Simulation summary

## Au2MgSe4 (I41/a, tetragonal)
PBEsol results
compression modulus: 62 GPa

## AgAsSr2 (Fm-3m, cubic)
BEEF-vdW results
compression modulus: 34 GPa

## AlB2P2Sb (P3m1, trigonal)
HISS results
compression modulus: 118 GPa

## GaPdY2 (Amm2, orthorhombic)
PBEsol results
compression modulus: 79 GPa

## BiLi3SSe3 (Cm, monoclinic)
PBEsol results
compression modulus: 25 GPa

## AgInSr (Imm2, orthorhombic)
PET-OMAD-S (machine-learned potential) results
compression modulus: 42 GPa

## BaCaS4Sr2 (P2/m, monoclinic)
PBEsol results
compression modulus: 53 GPa

## K3HCl2 (P-3m1)
GAM results
compression modulus: 16 GPa